Crystal; System; Functional; Remark; Result
low-density amorphous structure of InGaZnO₄ at 5.53 grams per cubic centimetre; "Zn atom (bonded to 4 O; 2.14 Å from the defect) at an O vacancy (charge +2; the missing O was bonded to 2 Ga and 2 Zn; nearest metals Zn at 2.1 Å, Ga at 2.3 Å, Ga at 2.4 Å, Zn at 2.4 Å and Ga at 2.9 Å)"; LAK on r2SCAN geometries; "such values missed their lab check; a learned potential made the glass"; quadrupole coupling C_Q of ⁶⁷Zn -17.5 MHz
amorphous SiO₂ surface with an OH density of 4.1 nm⁻²; "reaction [C2H3O2]* + MoO2Cl2 → Cl* + [C2H3O2]MoO2Cl at a full inhibitor layer of acetic acid (bound by AcOH + OH* → C2H3O2* + H2O; 3.4 per nm²), supercell area of 1.45 nm²"; r2SCAN+rVV10; "not checked against measurements; one patch of a glass that a learned potential made; the by-product is still bonded; the slab has a lower form"; reaction energy (from the separated reactants to an intermediate that still holds the by-product) 0.22 eV